DFT results

| Compound | Symmetry | System | Theory | Remark | Ionization potential [eV] |
|---|---|---|---|---|---|
| AlIn7Ga4Te2Se10 | - | sheet | HSE06 | doubtful | 6.2 |
| ordered W0.5Mo0.5O3 | No. 31 | isolated sheet, 2 monolayers | r²SCAN+rVV10 | - | 9.2 |
| Si3GeSn2 | No. 44 | (100) face, H-terminated 6.2 Å slab | RPBE | - | 4.5 |
| In3Ga2P3As2 | No. 160 | (11-20) face, 4.1-Å-thick slab | LDA | - | 5.5 |